First-principles data

Ba<sub>5</sub>Mg in P-62m; PET-OMat-S (machine-learned potential); energy per atom referenced to the C2/m structure: 61.24 meV per atom